Q: What does HSE03 give for the (010) surface of Cd4ZnS3Se2 (Cm) (4.1 Å film)?
A: The electron affinity is 3.5 eV.

Task: estimate the DFT (r2SCAN) result for the AgCs2Cl(001) surface (Cmcm) (4.9 Å thick film).
Answer: electron affinity 1.6 eV

Q: What does HISS+SOC give for the RuSbAs(010) surface (P21/c) (12.8 Å thick film)?
A: The electron affinity is 4.6 eV.

Task: estimate the DFT (r2SCAN) result for the (100) surface of InCrO3 (Pnma) (8.0 Å film) (remark: not the ground state).
Answer: electron affinity 4.6 eV

Task: estimate the r²SCAN+D3(BJ)-ATM result for a 2D sheet of bismuth selenide bromide (remark: doubtful).
Answer: electron affinity 4.5 eV

Task: estimate the HSEsol result for the Eu2H3Br(11-20) surface (P-3m1) (7.9 Å thick film).
Answer: electron affinity 1.3 eV

Q: What does BEEF-vdW give for the ordered NaIn0.5Ga0.5Se2(100) surface (I-4) (10.1 Å thick film)?
A: The electron affinity is 4.0 eV.

Task: estimate the DFT (r2SCAN) result for the (10-10) surface of Sr2NH (R-3m) (5.4 Å film).
Answer: electron affinity 2.1 eV

Q: What does SCAN+rVV10 give for a sheet of Hf2TiS5Se (Cm) (1 layer)?
A: The electron affinity is 5.5 eV.

Task: estimate the HSEsol result for the KClF2(11-20) surface (R-3m) (8.6 Å thick film).
Answer: electron affinity 2.4 eV

Task: estimate the hybrid DFT (HSE06) result for the AlInBaTe4(100) surface (P4/nbm) (12.8 Å thick film).
Answer: electron affinity 4.0 eV

Task: estimate the DFT (r2SCAN) result for the (100) surface of SrCaCr2O8 (I-4m2) (7.4 Å film).
Answer: electron affinity 4.7 eV

Task: estimate the sX-LDA result for the AuRbSeS2(100) surface (C2/c) (12.1 Å thick film) (remark: doubtful: the cells may differ in a second way, such as a distortion that only some of them made, so their differences needn't come from the stated change).
Answer: electron affinity 3.3 eV

Task: estimate the r²SCAN+D3(BJ) result for the (100) surface of In2Al3N5 (C2) (10.9 Å film).
Answer: electron affinity 3.4 eV

Q: What does hybrid DFT (HSE06) give for a 2D sheet of AsSeCl (remark: doubtful)?
A: The electron affinity is 3.9 eV.

Task: estimate the AM05 result for the (11-20) surface of NaCuBrI (P3m1) (6.5 Å film).
Answer: electron affinity 2.6 eV

Q: What does TM give for the RuSr2H6(110) surface (Fm-3m) (5.3 Å thick film)?
A: The electron affinity is 1.7 eV.

Q: What does hybrid DFT (HSE06) give for the BiRhSe(001) surface (P213) (9.4 Å thick film)?
A: The electron affinity is 4.5 eV.

Task: estimate the MS2 result for a 2D sheet of ordered GaTe0.5Se0.5 (P3m1) (1-layer slab) (remark: doubtful: the run may have ended in a false, metastable or unconverged electronic or spin state).
Answer: electron affinity 3.7 eV

Q: What does r²SCAN+rVV10 give for the GaNi2Zr2Sb(110) surface (I-42d) (4.2 Å thick film)?
A: The electron affinity is 3.8 eV.

Q: What does mBEEF give for the cesium tetrafluoroantimonate(100) surface (C2) (11.3 Å thick film)?
A: The electron affinity is 2.4 eV.

Q: What does rVV10 give for a 2D sheet of vanadyl trifluoride (Cmc21) (2 ML)?
A: The electron affinity is 6.9 eV.

Task: estimate the HISS result for the AlNaSe2(001) surface (C2/m) (5.6 Å thick film).
Answer: electron affinity 3.4 eV

Q: What does hybrid DFT (HSE06) give for the VMgO3(110) surface (Cmcm) (9.3 Å thick film)?
A: The electron affinity is 2.2 eV.

Task: estimate the DFT (LDA) result for the ordered AlP0.5As0.5(100) surface (Pmn21) (3.9 Å thick film).
Answer: electron affinity 4.0 eV

Task: estimate the DFT (r2SCAN) result for the (311) surface of diamond cubic Si (Fd-3m) (13.1 Å film, hydrogen-capped).
Answer: electron affinity 3.7 eV

Task: estimate the DFT (r2SCAN) result for the CdCaBaPAs(010) surface (Cmc21) (8.6 Å thick film).
Answer: electron affinity 1.5 eV

Task: estimate the GAM result for a slab cut parallel to the (010) plane of ZnCdMgTe3 (film thickness ~9 Å, plane indexed on the ordered lattice).
Answer: electron affinity 3.4 eV

Task: estimate the mBEEF result for the GaIn2P2Sb(010) surface (Imm2) (6.3 Å thick film).
Answer: electron affinity 4.4 eV

Task: estimate the DFT-PBEsol result for the PbHfSr2O6(010) surface (P21/c) (11.8 Å thick film).
Answer: electron affinity 4.4 eV

Q: What does DFT (r2SCAN) give for the TaZrScO6(100) surface (P42nm) (4.8 Å thick film)?
A: The electron affinity is 3.6 eV.

Task: estimate the DFT-PBEsol result for a sheet of WMo2Se3Te3 (remark: doubtful).
Answer: electron affinity 3.5 eV